crystal; system; method; remark; quadrupole coupling C_Q of ¹⁷O [MHz]
InGaZnO₄ (amorphous); "O atom (bonded to 1 In, 1 Ga and 2 Zn; 3.82 Å from the defect) at interstitial H (charge +1; as a hydroxyl; nearest metals Zn at 2.5 Å, Ga at 2.5 Å, In at 2.6 Å, Zn at 2.6 Å and In at 2.9 Å)"; HSE06 on r2SCAN geometries; "such values missed their lab check; a learned potential made the glass; includes a lasting rearrangement of the glass"; 4.52